DFT results

- TiRuCoGa (F-43m), under 8 GPa: PBEsol (remark: without LO-TO splitting) top optical phonon 275 cm⁻¹